Simulation summary

1. sodalite-type magnesium oxide (001), 3.8 Å thick film: DFT-r2SCAN (remark: doubtful: it includes the strain energy of another functional's geometry) surface energy 2.51 J/m²; vs lab value: MgO (rock-salt, Fm-3m): surface energy = 1.15 J/m² ((001) face)
2. Sn3Ge3N8 in Pm, In substituting for Sn (site 2 of 3), 1 in 6: DFT (LDA) substitution energy 1.55 eV
3. In2TeS2 in Cc: DFT-PBEsol formation energy -0.43 eV per atom
4. pyrite-type palladium diselenide, Sb dopant on a Se site, 1 out of 16: DFT-r2SCAN substitution energy -0.35 eV
5. Si2CGe in Pmn2_1, P dopant on a C site, with 25% phosphorus: DFT-PBEsol density of states within about 0.4 eV of the Fermi level 0.115 states/eV per atom
6. zinc silicon nitride (ZnSiN2) in R-3m, (11-20) face, 7.1 Å thick film: DFT-PBE electron affinity 4.29 eV
7. KLaSn2O6 in P4/mmm: r²SCAN+D3(BJ)-ATM volume 13.3 Å³ per atom
8. Zn8Se3STe4 in I-4m2: PBE+D4 formation energy -0.57 eV per atom
9. indium fluoride (InF3) in R-3c, (11-20) face, 10.8 Å thick film: MACE-MPA-0 (machine-learned potential) surface energy 0.69 J/m²
10. boron trioxide (B2O3) in R-3c, freestanding sheet, 4 ML: DFT (LDA) ionization energy 7.46 eV
11. rock-salt lead(II) sulfide: DFT-PBEsol bulk modulus 56 GPa; vs lab value: bulk modulus = 62 GPa (cubic, 293 K, polycrystal average from single-crystal data)
12. LaFeSi in P4/nmm, Cr dopant on a Fe site, 1 out of 8: DFT-PBEsol substitution energy 1.04 eV
13. TaMoO4 in P2_1/c: PET-MAD-S 1.6 (machine-learned potential) volume 11.4 Å³ per atom
14. YHf3 in Imm2: DFT-PBEsol density of states within about 0.4 eV of the Fermi level 0.933 states/eV per atom, Drude plasma energy (mean over directions) 3.175 eV, resistivity times mean free path, ρλ (mean over directions) 19.54 10⁻¹⁶ Ω m², energy of mixing from Y and Hf in the P63/mmc structure 105.9 meV/atom
15. ordered Mg0.75Hg0.25S0.25Te0.75 (11-20) in P3m1, 4.5 Å thick film: HSE06@PBE computed band gap 3.15 eV
16. W2Ga5 in P4/mbm, (100) surface, 13.6 Å film: DFT-PBEsol work function 4.67 eV
17. lutetium tantalate (LuTaO4) in C2/m: DFT-PBE (remark: doubtful) hole mass (harmonic mean over directions) 6.988 m_e
18. ScAgP2S6 in P-31c: PBE+D3(BJ) hole mass (harmonic mean over directions) 1.620 m_e
19. β-mercury sulfide (110) in F-43m, 10.4 Å thick film: DFT-PBEsol surface energy 0.25 J/m²
20. W2MoTe2SSe3, freestanding sheet: SevenNet-0 (machine-learned potential) energy of mixing from W2MoS3Se3 and W2MoTe3Se3 as such sheets 0.749 meV/atom
21. hcp hafnium (10-10), 16.6 Å thick film: DFT-r2SCAN density of states within about 0.2 eV of the Fermi level 1.020 states/eV per atom
22. Zn2PI in R3m, sheet, 2 layers: HSE06+D3(BJ) computed smallest direct gap 1.912 eV
23. ordered CdS0.5Se0.5 (11-20) in P3m1, 4.2 Å thick film: DFT-PBEsol surface energy 0.30 J/m²
24. ordered Ta0.2Nb0.8N in P-6m2: DFT (LDA) (remark: doubtful: it includes the strain energy of another functional's geometry) formation energy -1.57 eV per atom
25. InAl5 in C2/m, neutral In vacancy, 36-atom cell: DFT-PBE mean outward shift of the defect site's first shell of neighbours -0.143 Å, largest shift of a host atom 0.176 Å
26. CoRh2Al3 in P-3m1: DFT-PBE transverse speed of sound in a polycrystal 3.694 km/s, elastic Debye temperature 521.5 K
27. aluminum nitride (AlN), (10-10) face, 10.8 Å thick film: revTPSS (remark: doubtful: it includes the strain energy of another functional's geometry) surface energy 2.31 J/m²
28. ordered Sr0.5Ca0.5Cd in Fm-3m: MACE-MPA-0 (machine-learned potential) volume 31.4 Å³ per atom
29. KBa3Ru2O9 in P6_3/mmc, neutral interstitial O, 30-atom cell, μi = μi(pure element): DFT (LDA) (remark: doubtful: it includes the strain energy of another functional's geometry) formation energy -0.56 eV
30. NiZnSb (110) in F-43m, 6.2 Å thick film: DFT-PBEsol surface energy 1.12 J/m²
31. Cd3ZnO4 in C2/m: MACE-MPA-0 (machine-learned potential) volume 12.7 Å³ per atom
32. PbCdSSe (11-20) in R3m, 8.3 Å thick film: DFT-PBEsol surface energy 0.29 J/m²